According to r²SCAN-D4/SMD//B3LYP-D4 with no outer waters, the aqueous conversion of [InCl3(OH)(H2O)2]⁻ (distorted octahedral, singlet) to [InCl3(OH)]⁻ (tetrahedral, singlet) (balanced by liquid water) (remark: not checked against measurements) has a standard Gibbs energy change (ΔG°, 25 °C) of -11.0 kJ/mol.
At the LC-ωPBE-D3(BJ)/SMD//B3LYP-D4 with no outer waters level, the aqueous conversion of [In(NH3)3(H2O)3]³⁺ (octahedral, singlet) to [In(NH3)3(H2O)2]³⁺ (trigonal bipyramidal, singlet) (water gained or lost referenced to the liquid) (remark: not checked against measurements) shows a standard Gibbs energy change (ΔG°, 25 °C) of 15.4 kJ/mol.
At the ωB97M-V/SMD//B3LYP-D4 with 12 explicit outer waters and a learned potential's vibrations level, the aqueous conversion of [Ti(C2H5O2)(OH)3] (trigonal bipyramidal, singlet, ligand bound by 1 alcohol O and 1 alcohol OH, protonated at coordinated alcohol O) to [Ti(C2H5O2)(OH)3(H2O)2] (octahedral, singlet, ligand bound by 1 alcohol O, protonated at alcohol O) (balanced by liquid water; ligand, in any protonation state: ethylene glycol) (remark: not checked against measurements; unsure by about 10 kJ/mol) shows a standard Gibbs energy change (ΔG°, 25 °C) of 27.0 kJ/mol.
At the ωB97M-V/SMD//B3LYP-D4 with no outer waters level, the aqueous conversion of [Fe(NH3)6]²⁺ (octahedral, quintet) to [Fe(NH3)6]²⁺ (octahedral, singlet) (remark: not checked against measurements) shows a standard Gibbs energy change (ΔG°, 25 °C) of 39.2 kJ/mol.
At the ωB97M-V/SMD//B3LYP-D4 with no outer waters level, the aqueous conversion of [Cu(C3H6NO3)(H2O)4]⁺ (octahedral, doublet, ligand bound by 1 amine N and 1 carboxyl O, protonated at alcohol O) to [Cu(C3H6NO3)(H2O)2]⁺ (square pyramidal, doublet, ligand bound by 1 alcohol OH, 1 amine N and 1 carboxyl O, protonated at coordinated alcohol O) (balanced by liquid water; ligand, in any protonation state: L-serinate) (remark: not checked against measurements) shows a standard Gibbs energy change (ΔG°, 25 °C) of 4.0 kJ/mol.
At the r²SCAN-D4/SMD//B3LYP-D4 with no outer waters level, the aqueous conversion of [Ru(C2H7O7P2)(H2O)5]²⁺ (octahedral, doublet, ligand bound by 1 phosphoryl O, protonated at alcohol O and phosphoryl O ×3) to [Ru(C2H7O7P2)(H2O)4]²⁺ (octahedral, doublet, ligand bound by 1 alcohol OH and 1 phosphoryl O, protonated at coordinated alcohol O and phosphoryl O ×3) (balanced by liquid water; ligand, in any protonation state: 1-hydroxyethane-1,1-diphosphonate) (remark: not checked against measurements) shows a standard Gibbs energy change (ΔG°, 25 °C) of 10.8 kJ/mol.
At the ωB97M-V/SMD//B3LYP-D4 with no outer waters level, the aqueous conversion of [As(C3H3O4)(OH)2] (trigonal pyramidal, singlet, ligand bound by 1 carboxyl O, protonated at carboxyl O) to [As(C3H2O4)(OH)] (trigonal pyramidal, singlet, ligand bound by 2 carboxyl O) (balanced by liquid water; ligand, in any protonation state: malonate) (remark: not checked against measurements) shows a standard Gibbs energy change (ΔG°, 25 °C) of 10.3 kJ/mol.
According to ωB97M-V/SMD//B3LYP-D4 with no outer waters, the aqueous conversion of [Ti(C2O4)(OH)2(H2O)2] (distorted octahedral, singlet, ligand bound by 2 carboxyl O) to [TiO(C2O4)(H2O)4] (pentagonal bipyramidal, singlet, ligand bound by 2 carboxyl O) (balanced by liquid water; ligand, in any protonation state: oxalate) (remark: not checked against measurements) has a standard Gibbs energy change (ΔG°, 25 °C) of 24.8 kJ/mol.